- reaction Mo((CH3)3CN)2(N(CH3)2)2* → Mo((CH3)3CN)(N(CH3)2)2* + (CH3)3CN* on Mo(110) precovered with 9.1 NH per nm², 1.75 nm² cell: optB88-vdW//rev-vdW-DF2 (remark: the same calculation in rev-vdW-DF2 missed its lab check on clean surfaces' barriers; the layer rearranges into a higher form than its reference, and a lower one may exist) E_TS relative to the gas-phase reactant 0.24 eV
- reaction NH3* → NH2* + H* on Ru(0001) precovered with 1.3 dmbd per nm², 1.59 nm² cell, dmbd: 2,3-dimethylbutadiene: r²SCAN+rVV10//rev-vdW-DF2 (remark: the same calculation in rev-vdW-DF2 missed its lab check on clean surfaces' barriers; any barrier to entering the layer is left out) E_TS relative to the gas-phase reactant 0.15 eV